## In2Li2GeS6 (Cc, no. 9), with r2SCAN cell and atomic positions
QSGW results
calculated band gap: 4.31 eV
experiment: band gap = 3.45 eV